{"compound": "K2MgCoH6", "space_group": "P-3m1", "method": "DFT-PBEsol", "bulk modulus B [GPa]": 22}
{"compound": "Ga2SSe2", "space_group": "#164", "method": "DFT (LDA)", "bulk modulus B [GPa]": 42}